Calculated properties

gaseous Cr(C6H6)(CO)3, name: (benzene)tricarbonylchromium by PBE0-D3(BJ)//ωB97X-D3(BJ) (remark: not checked against measurements; the double hybrid and the other functionals disagree; the ion is at best metastable; a dipole-bound anion wouldn't show in this basis) -> electron affinity E(optimized neutral) − E(optimized anion) 0.22 eV
amorphous indium gallium oxide with an atomic In:Ga ratio of 1:2, O atom (bonded to 3 Ga at 1.86 to 1.92 Å), pristine, quenched model 5 by r2SCAN with semicore states (remark: such values missed their lab check; a learned potential made the glass) -> ¹⁷O NMR quadrupolar coupling parameter C_Q 6.53 MHz
HfB₂ (P6/mmm), interstitial Ta diffusion by optB86b-vdW on r2SCAN geometries (remark: not checked against measurements; a lower path may be missing) -> migration energy in the (001) plane 1.73 eV, upper bound on the barrier to 3D long-range migration, E_m 2.29 eV, E_m for the direct interstitial mechanism, solute never residing on a host site 2.10 eV
reaction CoCp(CO)2(g) + 5 O2(g) → Co(s) + 5 CO2(g) + 2 CO(g) + 5/2 H2(g) by ωB97M-V with measured sublimation enthalpies (remark: this method missed its lab check) -> enthalpy of reaction at 298 K -21.33 eV
Si3H8 adsorbed on Si-terminated IrSi(011) (axes b < a < c) precovered with 7.6 Cl per nm², 1.57 nm² cell by r2SCAN+rVV10//rev-vdW-DF2 (remark: the same calculation in rev-vdW-DF2 missed its lab check on clean surfaces) -> adsorbate binding energy (negative = attractive) -0.35 eV
wurtzite AlN with Si on 6.25% of the cation sites and compensating vacancies on 2.08% of the cation sites, (0001) film at -3% biaxial strain, one quasi-random Al44Si3N48 cell, uniform polarization reversal through the layered hexagonal structure by LDA (remark: not checked against measurements) -> ferroelectric switching barrier 618.0 meV per formula unit, energy difference between the reversed and initial states at fixed dopant positions -0.2 meV per formula unit, half of the polarisation reversal 2P_s along the c-axis 153.3 μC cm⁻²
excess Rh atom in non-crystalline Ge₂As₃Se₅, +1 charge state, average over supercells by DD-PBE0 on r2SCAN geometries (remark: not checked against measurements; a learned potential made the glass; the guest binds to a flaw of the glass in some cells; may be too low, as a lower state was found; a lower path may be missing) -> migration barrier over 10 Å from the lowest-energy site 1.70 eV
AlH₂(CH₂CHCH₂) adsorbed on the Al-terminated Ni₂Al₃(101̄1) surface by RPBE//rev-vdW-DF2 (remark: the same calculation in rev-vdW-DF2 missed its lab check on binding energies) -> G_ads (harmonic), 10 Pa, 200 °C -0.30 eV, G_ads (harmonic), 10 Pa, 300 °C 0.01 eV, G_ads (harmonic), 10 Pa, 400 °C 0.31 eV
BP (F4̄3m), Sn on P's site at the coherent twin boundary on (111), rotational twin, q = -1, referenced to the corresponding bulk site on the polar fault's low-energy side by HSE06 on r2SCAN geometries (VASP) (remark: not checked against measurements; uncertain by about 0.005 eV from the potential step across the fault) -> site energy at 1.0 Å from the fault center toward the cation face (hexagonal stacking) -0.159 eV, relative defect energy ΔE at a cubic (k) site 1.6 Å from the fault mid-plane towards the anion-polar face -0.026 eV
gas-phase conversion of SiF₄ to SiCl₃SiF₃ via silylation by Si₂Cl₆ with release of SiCl₃F by transition-state theory with Eckart tunneling on ωB97M-V//ωB97X-D3(BJ) (remark: not checked against measurements) -> log10 rate constant (cm3 molecule-1 s-1, 100 °C, high-P limit) -55.6, log10 rate constant (cm3 molecule-1 s-1, 200 °C, high-P limit) -46.9, log10 rate constant (cm3 molecule-1 s-1, 300 °C, high-P limit) -41.2, log10 rate constant (cm3 molecule-1 s-1, 400 °C, high-P limit) -37.1
unfunctionalized RuAl(110), ordered monolayer of the amine C4H11N (R-NH2 → RNH2*, R = butyl) by r2SCAN+rVV10 on rev-vdW-DF2 geometries (remark: this kind of calculation missed its lab check; r2SCAN+rVV10's magnetism here may be an artefact) -> most favourable monolayer density in terms of energy per molecule (of 3.19, 3.99 and 5.32) 3.19 molecules/nm²
hydrogen-passivated Si(100)-2×1 surface with one hydrogen atom on each dimer atom, etch step I2(g) → I (held as an anion, near the surface but with no covalent bond to it) + I (on a further Si), with the surface's Si-Si parted, and Si-H formed (the first reaction of I2 near the Si-Si back bond of (*Si)SiI3; once the site has reacted with 2 HI), cell area 1.18 nm² by rev-vdW-DF2//r2SCAN+rVV10 (remark: not checked against measurements) -> adsorption energy E_ads before reaction (negative = exothermic) -0.58 eV, product energy relative to the separated reactants 0.01 eV
amorphous In-Ga-Zn-O (In:Ga:Zn = 2:1:2), Ga atom (bonded to 4 O at 1.80 to 1.98 Å), pristine, quenched model 6 by LAK on r2SCAN geometries (remark: such values missed their lab check; a learned potential made the glass) -> ⁷¹Ga quadrupole coupling C_Q (eQV_zz/h) 28.9 MHz
16-formula-unit rock-salt MgO supercell with 1 Sc_Mg and 1 Li_Mg, most stable ordering identified (I4/mmm), optimized at zero stress by r2SCAN+rVV10 (remark: not checked against measurements) -> maximum atomic displacement of O relative to its ideal position 0.05 Å
amorphous indium gallium oxide with an atomic In:Ga ratio of 2:1, Ga atom (bonded to 5 O; 3.46 Å from the defect) at an O vacancy holding one H (charge -1; as H on metal; the missing O was bonded to 2 In and 2 Ga; nearest metals In at 1.9 Å, Ga at 1.9 Å, Ga at 2.1 Å, In at 2.6 Å and Ga at 3.5 Å) by HSE06 on r2SCAN geometries (remark: such values missed their lab check; a learned potential made the glass; metals trap two of the electrons, and in HSE06 such forms are almost never as stable as charge +1) -> ⁷¹Ga quadrupole coupling C_Q (eQV_zz/h) -20.9 MHz
gas-phase ion-pair formation e⁻ + As(NEtMe)2(OH) → As(NEtMe)2⁺ + OH⁻ + e⁻ by r2SCAN-D4//ωB97X-D3(BJ) (remark: not checked against measurements) -> thermochemical threshold at 0 K 7.56 eV
SiGe (F-43m) with Be on 3.12% of the Si sites (7.3×10²⁰ cm⁻³), ordered alloy, periodic array of neutral dopants, at the undoped r2SCAN lattice, no spin-orbit coupling by TASK on r2SCAN geometries (remark: not checked against measurements) -> E_VBM − E_F of the pure host at equal hole concentration with a homogeneous compensating background charge 0.498 eV
zinc blende AlN with Li on 8.33% of the cation sites and V on 8.33% of the cation sites, stress-free, one quasi-random Al40Li4V4N48 cell by r2SCAN+rVV10 (remark: an electronic state is unsure) -> effective coordination number of aluminum 3.9, mean bond distance of Al to its bonded neighbours 1.885 Å, effective coordination number of vanadium 3.8, mean bond distance of V to its bonded neighbours 1.810 Å, effective coordination number of lithium 3.7, mean bond distance of Li to its bonded neighbours 2.012 Å
one CH4 molecule on free-standing monolayer h-BN with a 13-atom hole (the three rings about one B) whose 9 rim atoms each carry one H, at the transition state for passing through by r2SCAN+rVV10 -> guest harmonic frequency ω (highest mode, sheet held rigid) 3142 cm^-1, guest harmonic frequency ω (mode 2 in descending order, sheet held rigid) 3130 cm^-1, harmonic frequency of the adsorbate's 3rd highest mode (substrate held fixed) 3129 cm^-1, 4th highest normal-mode frequency of the guest in the harmonic, frozen-sheet approximation 3026 cm^-1, 5th highest normal-mode frequency of the guest in the harmonic, frozen-sheet approximation 1550 cm^-1, 6th highest normal-mode frequency of the guest in the harmonic, frozen-sheet approximation 1545 cm^-1
the gas-phase abstraction SnCl4 + SiCl3 → SnCl3 + SiCl4 by ωB97X-D3(BJ) -> ΔS_r(T = 298 K, P = 1 bar) -4.1 J/(mol K), reaction zero-point energy change ΔE_ZPE 1.6 kJ mol⁻¹
anatase TiO₂, Cr substituting for Ti (Cr_Ti), charge +1, spin 1/2, about Cs symmetry, nucleus: Ti with 6 O at 1.87 to 2.02 Å, 3.0 Å from the atom with the most spin, mean of 2 alike by HSE06 (remark: hardly checked against measurements for such a metal) -> ⁴⁷Ti principal hyperfine coupling constant (smallest in magnitude) -5.88 MHz, ⁴⁷Ti principal hyperfine coupling constant (intermediate in magnitude) -6.32 MHz, largest-magnitude principal value of the ⁴⁷Ti hyperfine tensor -7.87 MHz, core correction A_1c to the isotropic ⁴⁷Ti HFCC 0.29 MHz
amorphous indium zinc oxide with an atomic In:Zn ratio of 1:2, In atom (bonded to 6 O at 2.08 to 2.33 Å), pristine, quenched model 7 by LAK on r2SCAN geometries (remark: such values missed their lab check, which had only other elements; a learned potential made the glass) -> QCC C_Q for In-115 272 MHz
corundum (Al₂O₃), La–Ga complex (La_Al–Ga_Al), most favourable atomic arrangement for each defect charge by HSE06 (remark: the supercell may bias an open shell's anisotropy; not checked against measurements) -> ΔE_f (q = +1, E_F = E_VBM) at a hydrostatic volume change ΔV/V_0 = -1.5% 522 meV, ΔE_f (q = +1, E_F = E_VBM) at a hydrostatic volume change ΔV/V_0 = +1.5% -511 meV, strain-induced shift in formation energy under -2% in-plane biaxial strain on (001), q = +1, E_F = E_VBM 1401 meV, strain-induced shift in formation energy under +2% in-plane biaxial strain on (001), q = +1, E_F = E_VBM -1118 meV, ΔE_form (-1% strain, uniaxial stress ∥ [100], q = +1, E_F at VBM, most stable orientation) 210 meV, ΔE_form (+1% strain, uniaxial stress ∥ [100], q = +1, E_F at VBM, most stable orientation) -239 meV
amorphous In-Ga-Zn-O (In:Ga:Zn = 4:1:1), O atom (neighbours Zn at 2.00 Å (which has 4 O), In at 2.14 Å (6 O), In at 2.18 Å (6 O), In at 2.18 Å (5 O)), pristine structure from quench run 5, 1 eV line broadening, absolute energy scale set by the measured peak of ZnO by r2SCAN with half a core hole (remark: such values missed their lab check; a learned potential made the glass) -> onset energy of the oxygen K-edge NEXAFS spectrum at the 0.25 Mb level 531.26 eV, O K-edge XAS centroid (528–548 eV) 538.86 eV, oxygen K-edge absorption peak energy (1st of 3 peaks) 533.1 eV, O K-edge absorption peak energy (2nd of 3 peaks) 535.6 eV, oxygen K-edge NEXAFS peak position (3rd peak out of 3) 539.2 eV
α-cristobalite SiO2(101) with 4.9 single silanols per nm², reaction O-SiI3* + H2O → O-SiI2(OH)* + HI (co-reactant's ligand exchange; following O-H* + SiI4 → O-SiI3* + HI; the grafted Si is bonded to one O of the surface), 1.63 nm² cell by r2SCAN+rVV10 -> E_HOMO (slab, vs. vacuum, before reaction) -6.91 eV, energy of the slab's lowest unoccupied state relative to the vacuum level before reaction -2.83 eV, μ_z(TS) − μ_z(initial surface) per cell with z pointing out of the surface -0.30 e Å
ordered Hf₀.₅Zr₀.₅O₂ (Pc), Si–N complex (Si_Hf–N_O), polar orthorhombic phase, Hf and Zr in alternate (001) planes, charge +2, spin 1/2, on the O site with 2 Hf and 2 Zr at a mean 2.19 Å, about C1 symmetry, nucleus: N with 1 O at 1.36 Å, 1 Si at 1.81 Å and 1 Zr at 2.39 Å, part of the defect and with the most spin by DD-PBE0 on HSE06 geometries -> ¹⁴N isotropic hyperfine coupling constant 33.5 MHz, ¹⁴N anisotropic hyperfine constant b (A∥ = a + 2b) 37.8 MHz, spin-up minus spin-down electron count in the atom's Voronoi cell 0.682 electrons
amorphous HfO₂ with 6.7 OH groups/nm², N atom (bonded to 2 C and Hf; accepting an H bond from O) of intact adsorbed HfCp(NMe2)3, coverage 0.84 × 10¹⁴ cm⁻² by r2SCAN ΔSCF on r2SCAN+rVV10 geometries (remark: not checked against measurements; one small patch, and a learned potential made the glass; at best metastable, as a reacted form is lower; a bond of the surface opens) -> N 1s core-level shift (CLS) vs. N bonded to 2 C and Hf in gas-phase CpHf(NMe2)3, averaged over 3 such atoms -0.29 eV, initial-state part of the N 1s shift relative to N bonded to 2 C and Hf in gaseous HfCp(NMe2)3, a mean over 3 such atoms 0.64 eV, ΔE_FS, final-state part of the N 1s CLS referenced to N bound to 2 C and Hf in gaseous CpHf(NMe2)3, mean of 3 such atoms -0.93 eV
4H-SiC, complex formed by vanadium substituting for Si and Si on the C site, 4H polytype, charge +2, spin 1/2, on the hexagonal site of C and the hexagonal site of Si, about Cs symmetry, nucleus: Si with 4 C at 1.86 to 1.93 Å and 1 V at 2.64 Å, 2.64 Å from the atom with the most spin by r2SCAN on HSE06 geometries -> spin-up minus spin-down electron count in the atom's Voronoi cell 0.014 electrons
monoclinic ZrO₂ (P2₁/c), F–F complex (Fᵢ–F_O), charge -1, spin 1/2, on the O site with 3 Zr at a mean 2.09 Å, about C1 symmetry, nucleus: Zr with 7 O at 2.07 to 2.32 Å, 3.37 Å from the atom with the most spin by DD-PBE0 on HSE06 geometries (remark: hardly checked against measurements for such a metal; much of the isotropic part may be the PAW potential's error; the isotropic part is numerically unsure by about 3 MHz; the orbital term is left out, and may be large; the isotropic part lacks core polarization) -> isotropic ⁹¹Zr HFCC 15.7 MHz
CH₂CCN* → CH₂CC* + N*, Al/Cu-terminated θ-CuAl₂(101) by harmonic transition-state theory on optB88-vdW//rev-vdW-DF2 (remark: the same calculation in rev-vdW-DF2 missed its lab check on barriers; the surface itself rearranges) -> 300 °C reverse rate constant per site at unit coverages, log10(k/s⁻¹) -1.3
InGaZnO₄ (space group R3m) with 6.25% Pb substitution on the In sublattice (7.7×10²⁰ cm⁻³), Ga/Zn layer-ordered crystal, periodic neutral dopants, pristine r2SCAN cell, no SOC by TASK on r2SCAN geometries (remark: not checked against measurements) -> mag. moment/dopant 1 Bohr magnetons, Pb local moment 0.33 Bohr magnetons, magnetic moment on the ligands of Pb 0.64 Bohr magnetons
aqueous hydrolysis of the silicon model compound SiF₃-Si(OH)₃ at the Si-Si bond, microsolvated by 3 additional waters, in pure water, associative channel by PBE0-D3(BJ)/SMD//B3LYP-D4 (remark: this method missed its lab check) -> free energy of the pre-reaction complex with respect to the isolated reactants at 25 °C -3.6 kJ mol⁻¹, ΔG‡(TS1) relative to separated reactants (Si–O formation + 2 H transfers, 25 °C) 35.0 kJ mol⁻¹, Gibbs free energy of the intermediate (adduct) relative to the separated reactants at 25 °C 8.3 kJ mol⁻¹, Gibbs energy ΔG of the second TS (silicon–silicon bond cleavage and hydrogen transfer) relative to the separate reactants at 25 °C 89.6 kJ mol⁻¹, product-complex free energy at 25 °C, referenced to the free reactants -106.3 kJ mol⁻¹